| compound | space group | system | functional | remark | lowest zone-center optical phonon frequency (negative if imaginary) [1/cm] |
|---|---|---|---|---|---|
| β-arsenic telluride | - | ε_[0001] = -3%, uniaxial | CHGNet 0.3.0+D3(BJ) (machine-learned potential) | - | 16.67 |
| Hf2VRu | P4/mmm | - | PBEsol | not the ground state | 96.28 |